First-principles data

compound	symmetry	system	theory	result
Fe3Ge	No. 225	uniaxially strained by +2.4% along [111]	PBEsol	lowest optical phonon at the zone centre (negative if imaginary) 202.8 cm⁻¹
Al7P4Sb3	No. 160	-	PBEsol	lowest optical phonon at the zone centre (negative if imaginary) 33.93 cm⁻¹
TiTaWMo	Cmm2	-	PET-OMat-S (machine-learned potential)	volume 16.6 Å³ per atom
AlSnO3	No. 162	keeping the AlGeO3 lattice	LDA	calculated band gap 3.31 eV
Mo3Co2Ni	No. 187	-	PBEsol	volume 12.8 Å³ per atom
Rb2AuF	No. 166	-	GAM	hole mass (harmonic mean over directions) 1.631 m_e; shear modulus (Hill average) 7.40 GPa; Young's modulus (Hill average) 19.25 GPa; elastic constant C11 22.74 GPa; elastic constant C12 11.55 GPa
In3BN3P	P3m1	-1% biaxial strain in the (11-20) plane	r²SCAN	energy relative to the unstrained cell 2.593 meV/atom; mean in-plane stress, positive in tension -2.857 GPa
ordered Ga0.25Al0.75P0.5Sb0.5	No. 160	sheared by +2.4% between the [11-20] and [1-100] axes	B3PW91	calculated smallest direct gap 0.803 eV
LaIn2BiTeS3	Pm	-	r2SCAN+SOC	energy of mixing from LaIn2BiTe4 and LaIn2BiS4 in the P2/m structure -20.88 meV/atom
LaPd2Sn2	No. 12	-	HSE06	calculated band gap 0.00 eV
Ba2TiPtO6	No. 225	-	r²SCAN	density 7.908 g/cm³; mean distance to the nearest neighbour 2.153 Å; lattice constant a 8.018 Å; mean distance from the Ti site to its 6 nearest neighbours 1.976 Å
La2MnZnN	No. 123	-	r²SCAN	magnetic moment 0.00 μB per atom